Simulation summary

β-gallium(III) oxide, vanadium incorporated on the gallium sublattice, charge 0, spin 1, on the Ga site with 6 O at a mean 2.00 Å, about Cs symmetry, nucleus: Ga with 4 O at 1.83 to 1.86 Å, 3.34 Å from the atom with the most spin, mean of 2 alike
functional: DD-PBE0 on HSE06 geometries
remark: the isotropic part lacks core polarization
Fermi contact term for ⁶⁹Ga: 20.1 MHz
anisotropic part (A∥ − a_iso)/2 of the ⁶⁹Ga hyperfine interaction: 1.15 MHz

gallium(III) nitride (GaN), pair made of zinc incorporated on the gallium sublattice and cadmium incorporated on the gallium sublattice, charge 0, spin 1, about C1 symmetry, nucleus: Ga with 4 N at 1.93 to 1.95 Å, 4.8 Å from the atom with the most spin
functional: r2SCAN on HSE06 geometries
remark: the isotropic part lacks core polarization; in a test radical the isotropic part was over 25% off the all-electron value
Fermi contact term for ⁶⁹Ga: -33.1 MHz
anisotropic part (A∥ − a_iso)/2 of the ⁶⁹Ga hyperfine interaction: 0.72 MHz